Calculated properties

Within optB88-vdW//r²SCAN+rVV10, the reaction Ru(tmm)(CO)3 → C7H5O3Ru* + H* (by C-H scission; Ru(tmm)(CO)3 = tricarbonyl(trimethylenemethane)ruthenium) at a full inhibitor layer of ethanol (bound by EtOH → C2H5O* + ½ H2; 5.9 per nm²) on bare Mo(110) (1.54 nm² cell) (remark: not checked against measurements; the inhibitors move aside, over an unknown barrier) is found to have a reaction energy before product desorption, relative to the separated reactants of -0.25 eV.

the reaction CH2C(C)CH2* + O* → CH2C(C)CH* + OH* on Ru(0001) was studied in r²SCAN+rVV10//rev-vdW-DF2 (remark: not checked against measurements), where its surface reaction energy ΔE, each adsorbate in its own cell equals 0.87 eV.